Computed values

gas-phase DEA channel Bi(SiH3)2 + e⁻ → Bi(SiH3)⁻ + SiH3 by PBE0-D3(BJ)//ωB97X-D3(BJ) (remark: not checked against measurements) -> thermodynamic energy threshold E_thr at 0 K 0.42 eV
gas-phase ion-pair formation e⁻ + SiMeBr3 → SiMeBr2⁺ + Br⁻ + e⁻ by CCSD(T)//ωB97X-D3(BJ) (remark: not checked against measurements) -> thermodynamic energy threshold E_thr at 0 K 7.82 eV
electron-induced cleavage of a free C2F3I molecule into neutral CFI, the CF2⁺ fragment ion and 2 outgoing electrons, parent molecule: trifluoroiodoethylene by CCSD(T)//ωB97X-D3(BJ) -> thermodynamic energy threshold E_thr at 0 K 15.06 eV
Cl⁻ production by DEA to gas-phase BCl(NH3) with B(NH3) as the neutral fragment by PBE0-D3(BJ)//ωB97X-D3(BJ) (remark: not checked against measurements) -> thermodynamic energy threshold E_thr at 0 K 1.36 eV
gas-phase dissociative ionization e⁻ + GeCl3(OEt) → GeCl3 + OEt⁺ (rearranged) + 2 e⁻ by r2SCAN-D4//ωB97X-D3(BJ) (remark: not checked against measurements) -> thermodynamic energy threshold E_thr at 0 K 9.79 eV
gas-phase dissociative electron attachment e⁻ + Fe(C4H6)(CO)3 → Fe(CO)3⁻ + 1,3-C4H6, ligand: butadiene by r2SCAN-D4//ωB97X-D3(BJ) (remark: not checked against measurements; the double hybrid and the other functionals disagree; a ground state's spin is unsure) -> thermodynamic energy threshold E_thr at 0 K 0.74 eV
gas-phase ion-pair dissociation e⁻ + GeBrI3 → GeBrI2⁺ + I⁻ + e⁻ by B2GP-PLYP-D3(BJ)//ωB97X-D3(BJ) (remark: not checked against measurements) -> thermodynamic energy threshold E_thr at 0 K 7.14 eV
gas-phase ion-pair formation e⁻ + SiMe(OH)3 → Si(OH)3⁺ + CH3⁻ + e⁻ by PBE0-D3(BJ)//ωB97X-D3(BJ) (remark: not checked against measurements) -> thermodynamic energy threshold E_thr at 0 K 10.87 eV
dissociative electron capture by gaseous WF4 to give WF3⁻ and atomic fluorine by r2SCAN-D4//ωB97X-D3(BJ) (remark: not checked against measurements) -> thermodynamic energy threshold E_thr at 0 K 4.45 eV
the gas-phase dissociative ionization e⁻ + Zn(NCO)2 → Zn(NCO)⁺ + NCO + 2 e⁻ by PBE0-D3(BJ)//ωB97X-D3(BJ) (remark: not checked against measurements) -> thermodynamic energy threshold E_thr at 0 K 13.25 eV
the gas-phase dissociative electron attachment e⁻ + Ta(O)Me → TaMe⁻ + O by r2SCAN-D4//ωB97X-D3(BJ) (remark: not checked against measurements) -> thermodynamic energy threshold E_thr at 0 K 7.64 eV
gas-phase dissociative electron attachment e⁻ + Hf(NMe2)3 → Hf(NMe2)2⁻ + NMe2 by PBE0-D3(BJ)//ωB97X-D3(BJ) (remark: not checked against measurements) -> thermodynamic energy threshold E_thr at 0 K 3.66 eV
gas-phase ion-pair dissociation e⁻ + ICl2 → ICl⁺ + Cl⁻ + e⁻ by ωB97M-V//ωB97X-D3(BJ) (remark: not checked against measurements) -> thermodynamic energy threshold E_thr at 0 K 7.19 eV
gas-phase dissociative ionization e⁻ + SiH3CH2SiH2Me → SiH3CH2SiH2⁺ (rearranged) + CH3 + 2 e⁻, parent molecule: 1,3-disilabutane by PBE0-D3(BJ)//ωB97X-D3(BJ) (remark: not checked against measurements) -> thermodynamic energy threshold E_thr at 0 K 10.29 eV
gas-phase dissociative ionization e⁻ + guan → (CH3)2NCNCH(CH3)2 + NiPr⁺ (rearranged) + 2 e⁻, parent molecule: the neutral radical of the N,N'-diisopropyl-2-dimethylamidoguanidinato ligand by r2SCAN-D4//ωB97X-D3(BJ) (remark: not checked against measurements) -> thermodynamic energy threshold E_thr at 0 K 9.46 eV
gas-phase EI fragmentation pathway VOCl3 + e⁻ → VCl3 + O⁺ + 2e⁻ by B2GP-PLYP-D3(BJ)//ωB97X-D3(BJ) (remark: not checked against measurements) -> thermodynamic energy threshold E_thr at 0 K 20.17 eV